When S on Zn's site in Zn2SeS (R3m) (site 3a at 0 0 0) is calculated with r²SCAN with HSE06 band edges (remark: further charges may be stable), the zero-phonon line for hole capture in charge state -2 is 1.57 eV, the structural relaxation energy after a defect of charge -2 captures a hole is 0.64 eV, the average vibrational quantum for hole capture by a center of charge -2 is 13 meV, the S (Huang–Rhys, lower bound) for h⁺ capture at q = -2 is 48.1, the classical activation barrier to radiationless hole capture at a centre of charge -2 is 0.34 eV and the photoluminescence peak energy for radiative recombination of a valence-band hole with the defect in charge state -2 is 0.93 eV.